Calculated properties

* 3C-SiC in F-43m, B on C's site next to B on C's site, 3C polytype, charge +1, spin 1/2, about Cs symmetry, nucleus: Si with 2 C at 1.83 to 1.84 Å and 2 B at 1.98 Å, 1.98 Å from the atom with the most spin: r2SCAN on HSE06 geometries (remark: probably depends on the cell's size; the isotropic part lacks core polarization) isotropic ²⁹Si hyperfine coupling a 7.50 MHz, axial ²⁹Si hyperfine coupling b (A∥ = a + 2b) 2.44 MHz